{"compound": "monoclinic bismuth manganese trioxide", "space_group": "C2/c, no. 15", "method": "r2SCAN+U", "elastic modulus c46 [GPa]": 1.3}
{"compound": "Mg3Ru2PdSn3", "space_group": "P-62m", "method": "r2SCAN", "interband ε2 averaged over 800–2500 nm": 36}
{"compound": "La3Ir2Pd2Ge4 (lanthanum iridium palladium germanide)", "space_group": "Immm, no. 71", "method": "r2SCAN", "electric field gradient Vzz at Pd [×10²¹ V/m²]": 18.7, "Pd quadrupolar asymmetry parameter ηQ": 0.16, "abs(CQ) for Pd [MHz]": 298, "highest zero-field quadrupole resonance frequency of the Pd nuclei [MHz]": 89.0}
{"compound": "LaCrAs2 (lanthanum chromium arsenide)", "space_group": "R-3m, no. 166", "method": "r2SCAN", "real relative permittivity (n² − k²) at 633 nm": 9.4, "imaginary part of the relative permittivity at 633 nm": 17}
{"compound": "AmCu2Sr2TlO7", "space_group": "Pmm2, no. 25", "method": "r2SCAN+U", "minimum Cu–O interatomic distance [angstrom]": 1.93, "minimum Tl–O interatomic distance [angstrom]": 2.09, "minimum Am–O interatomic distance [angstrom]": 2.44, "minimum Sr–O interatomic distance [angstrom]": 2.51}
{"compound": "MgNa2Po2", "space_group": "Ibam, no. 72", "method": "r2SCAN shifted to the HSE06 gap + SOC", "calculated absorption edge offset above Eg [eV]": 0.16, "energy at which direct absorption first reaches 10 per micrometre [eV]": 2.64, "direct absorption coefficient at 589 nm [per μm]": 5.9, "limiting efficiency of a 0.5-micrometre-thick solar cell based on the direct absorption spectrum [%]": 28.4}
{"compound": "intermetallic Co2Ni", "space_group": "C2/m, no. 12", "method": "r2SCAN", "plasma frequency ωp [eV]": 6.55, "RMS Fermi velocity [×10⁵ m/s]": 4.55, "electrical resistivity times electron MFP [×10⁻¹⁶ Ω m²]": 7.39, "smallest intraband plasma frequency [eV]": 6.10, "maximum Drude plasma frequency [eV]": 7.18, "electrical resistivity times electron mean free path (ρ·λ) for transport along the best axis [×10⁻¹⁶ Ω m²]": 6.09}
{"compound": "barium calcium carbonate", "space_group": "P321, no. 150", "measured": "refractive index = 1.672 (paralstonite, at 589 nm, in the basal plane), refractive index = 1.527 (paralstonite, at 589 nm, along c)", "method": "r2SCAN shifted to the HSE06 gap", "real part of the refractive index at 589 nm with the electric field perpendicular to c": 1.72, "RI at 589 nm (along c)": 1.55}
{"compound": "RbK2Mg2Cl7 (rubidium potassium magnesium chloride)", "space_group": "I4/mmm, no. 139", "method": "r2SCAN+rVV10", "electron DOS mass mde [m0]": 0.44, "NC (300 K) [cm^-3]": 7.4e+18, "E_CB2 − E_CB1 [eV]": 0.50, "effective mass of holes [m0]": 3.7, "m*_DOS,h [m0]": 5.1, "effective DOS Nv (T = 300 K) [cm^-3]": 2.9e+20}
{"compound": "intermetallic V3MoFe2", "space_group": "P4/mmm, no. 123", "method": "r2SCAN", "dip position in the reflection spectrum [nm]": 400, "reflectance at the dip [%]": 54}
{"compound": "intermetallic Cu5Zn7Ga", "space_group": "Imm2, no. 44", "method": "r2SCAN", "4p orbital population per Ga atom (occupied states)": 3.0, "gallium 4p band centre (filled states only, Fermi level at zero) [eV]": -3.66}
{"compound": "HfEuSi2O7", "space_group": "C2, no. 5", "method": "r2SCAN", "shear modulus of elasticity [GPa]": 65.9, "E [GPa]": 172, "Poisson's ratio": 0.30, "D_calc [g cm⁻³]": 5.90, "modulus of hydrostatic compression [GPa]": 140, "universal anisotropic index": 1.4}